First-principles data

CaLaPt4Sn2 (P-6m2), point defect Cd_{Sn}, 1/8 substitution
functional: BEEF-vdW
remark: doubtful: it includes the strain energy of another functional's geometry
substitution energy: 0.5 eV

Mo9Ta2 (P-1), point defect Hf_{Ta}, 1/6 substitution
functional: BEEF-vdW
remark: doubtful: it includes the strain energy of another functional's geometry
substitution energy: 0.1 eV